{"compound": "cubic PdSe2 (001)", "system": "12.5 Å thick film", "method": "PBE", "surface energy per unit area [J/m²]": 0.2}
{"compound": "Nb (111)", "space_group": "Im-3m, No. 229", "system": "8.5 Å thick film", "method": "PBE", "remark": "doubtful: it includes the strain energy of another functional's geometry", "surface energy per unit area [J/m²]": 2.4, "measured": "Nb (Im-3m): mean surface energy = 2.1 J/m² (high temperature, printed temperature unit doubtful)"}
{"compound": "FeCoB2 (010)", "space_group": "P2_1/m, No. 11", "system": "6.0 Å thick film", "method": "PET-OMat-S (machine-learned potential)", "surface energy per unit area [J/m²]": 3.0}
{"compound": "CoNiSi2", "space_group": "Pmn21", "system": "(100) surface, 9.5 Å film", "method": "PBE", "surface energy per unit area [J/m²]": 2.0}
{"compound": "Pb2SnS2Se (010)", "space_group": "Cm, No. 8", "system": "8.5 Å thick film", "method": "r2SCAN", "remark": "doubtful: it includes the strain energy of another functional's geometry", "surface energy per unit area [J/m²]": 0.2}
{"compound": "Cu2Al3 (101)", "space_group": "I4/mmm, No. 139", "system": "8.2 Å thick film", "method": "EAM (force field)", "surface energy per unit area [J/m²]": 1.4}
{"compound": "TiPtGe2 (100)", "space_group": "Pmn2_1, No. 31", "system": "7.4 Å thick film", "method": "PET-MAD-S 1.6 (machine-learned potential)", "surface energy per unit area [J/m²]": 1.4}
{"compound": "Al2O3", "space_group": "Pbcn", "system": "(010) surface, 9.6 Å film", "method": "PBEsol", "surface energy per unit area [J/m²]": 2.2, "measured": "Al2O3 (phase not stated): mean surface energy = 0.905 J/m² (polycrystal)"}
{"compound": "TlBiSeTe (11-20)", "space_group": "R3m, No. 160", "system": "6.5 Å thick film", "method": "PET-OMat-S (machine-learned potential)", "surface energy per unit area [J/m²]": 0.4}
{"compound": "hcp Y (10-11)", "space_group": "P6_3/mmc, No. 194", "system": "8.2 Å thick film", "method": "PBE", "remark": "doubtful: it includes the strain energy of another functional's geometry", "surface energy per unit area [J/m²]": 1.0}
{"compound": "Ta2AsP (11-20)", "space_group": "P-6m2, No. 187", "system": "10.0 Å thick film", "method": "AM05", "remark": "doubtful: it includes the strain energy of another functional's geometry", "surface energy per unit area [J/m²]": 2.6}
{"compound": "InGaO3 (0001)", "space_group": "R-3, No. 148", "system": "18.8 Å thick film", "method": "PBEsol", "surface energy per unit area [J/m²]": 1.2}
{"compound": "CGeSi4", "space_group": "Imm2", "system": "(010) surface, 5.4 Å film", "method": "PET-OMat-S (machine-learned potential)", "surface energy per unit area [J/m²]": 1.2}
{"compound": "W2Mo3 (100)", "space_group": "C2/m, No. 12", "system": "6.4 Å thick film", "method": "PBEsol", "surface energy per unit area [J/m²]": 3.5}
{"compound": "D022 TiAl3 (100)", "system": "9.6 Å thick film", "method": "MACE-MPA-0 (machine-learned potential)", "surface energy per unit area [J/m²]": 1.8}
{"compound": "MgZnO2", "space_group": "C2/m", "system": "(010) surface, 4.5 Å film", "method": "SevenNet-0 (machine-learned potential)", "surface energy per unit area [J/m²]": 1.9}
{"compound": "delta′-Ti2N", "space_group": "I41/amd", "system": "(110) surface, 4.4 Å film", "method": "SevenNet-l3i5 (machine-learned potential)", "surface energy per unit area [J/m²]": 2.0}
{"compound": "TaW3Si8 (010)", "space_group": "Cmmm, No. 65", "system": "7.9 Å thick film", "method": "PET-MAD-S 1.6 (machine-learned potential)", "surface energy per unit area [J/m²]": 2.1}
{"compound": "SrAl2Si2 (10-11)", "space_group": "P-3m1, No. 164", "system": "13.0 Å thick film", "method": "PBE+D3(BJ)", "remark": "doubtful: it includes the strain energy of another functional's geometry", "surface energy per unit area [J/m²]": 0.8}
{"compound": "C40 TaSi2 (0001)", "system": "6.6 Å thick film", "method": "r2SCAN", "remark": "doubtful: it includes the strain energy of another functional's geometry", "surface energy per unit area [J/m²]": 2.5}
{"compound": "NaLuS2 (11-20)", "space_group": "R-3m, No. 166", "system": "5.8 Å thick film", "method": "PBEsol", "surface energy per unit area [J/m²]": 1.0}
{"compound": "InGaAsSb (11-20)", "space_group": "P3m1, No. 156", "system": "8.5 Å thick film", "method": "PBEsol", "remark": "doubtful: it includes the strain energy of another functional's geometry", "surface energy per unit area [J/m²]": 0.3}
{"compound": "HfTiTaN3 (11-20)", "space_group": "P3m1, No. 156", "system": "6.1 Å thick film", "method": "PBE", "remark": "doubtful: it includes the strain energy of another functional's geometry", "surface energy per unit area [J/m²]": 2.6}
{"compound": "YScInN3 (010)", "space_group": "Imm2, No. 44", "system": "7.1 Å thick film", "method": "r2SCAN", "surface energy per unit area [J/m²]": 1.1}